Simulation summary

With r2SCAN+rVV10, we obtain for a single Cu adatom on W(110) with Mo in a quarter of its top layer (remark: the added element's arrangement is assumed) a shortest adatom–W bond length at the saddle point of the hop with the lowest activation energy of 2.47 Å, an adatom z coordinate at the saddle point of the easiest hop, with the clean surface's topmost atom at z = 0 of 2.02 Å, an atoms-in-molecules (AIM) charge at the saddle point of the minimum-barrier hop of -0.18 e and an adatom spin moment magnitude (Hirshfeld) at the lowest-barrier hopping saddle point of 0.00 μB.